DFT-PBEsol run on As2 Be1 Mg1 P2 Sn2 (P1, triclinic), under biaxial strain of +1% in the (001) plane (remark: without LO-TO splitting) finished: highest optical phonon frequency at Γ = 531 cm⁻¹